First-principles data

Crystal  Symmetry  Theory  Computed HOMO-LUMO gap [eV]
Ag6SiSO8  #141  PBE0  1.717
Ga8P2As5Sb  Pm  PBEsol  0.046